DFT results

* Ag (Fm-3m): r2SCAN density of states within about 0.2 eV of the Fermi level 0.257 states/eV per atom, mean Fermi velocity 14.73 10⁵ m/s
* Ag3In (Pmmn), (100) facet, 4.7 Å slab: r2SCAN density of states within about 0.2 eV of the Fermi level 0.425 states/eV per atom
* BaZnP (C2/m): r2SCAN density of states within about 0.2 eV of the Fermi level 0.210 states/eV per atom
* CaLa2Ir (R-3m), (11-20) facet, 6.2 Å slab: optB88-vdW density of states within about 0.2 eV of the Fermi level 0.956 states/eV per atom
* Nb4B2SnGe (P-6m2), (11-20) facet, 8.2 Å slab: PBEsol density of states within about 0.2 eV of the Fermi level 0.527 states/eV per atom
* NbRh4Al5 (P4/mmm), (110) facet, 4.2 Å slab: r2SCAN (remark: doubtful: the k-mesh, or the interpolation on it, may be too coarse) density of states within about 0.2 eV of the Fermi level 0.430 states/eV per atom
* Zr2ZnN (Cmcm), (100) facet, 6.5 Å slab: HSE06 (remark: doubtful: the cells may differ in a second way, such as a distortion that only some of them made, so their differences needn't come from the stated change) density of states within about 0.2 eV of the Fermi level 0.545 states/eV per atom
* VPt5Ni6 (Immm), (001) facet, 5.6 Å slab: PBEsol density of states within about 0.2 eV of the Fermi level 1.474 states/eV per atom, spin polarisation near the Fermi level -36.94 %, largest spin moment on one atom 0.503 μB
* PtAg2Cu3 (R3m), (11-20) surface, 6.8 Å film: PBEsol density of states within about 0.2 eV of the Fermi level 0.406 states/eV per atom
* V5Cr4 (I4/mmm), (110) facet, 12.3 Å slab: LDA density of states within about 0.2 eV of the Fermi level 1.056 states/eV per atom
* MoPt2Cu (P4/mmm): r2SCAN+SOC density of states within about 0.2 eV of the Fermi level 0.536 states/eV per atom, mean Fermi velocity 5.137 10⁵ m/s
* TiMoC2 (R-3m), (10-10) surface, 5.3 Å film: PBEsol density of states within about 0.2 eV of the Fermi level 0.547 states/eV per atom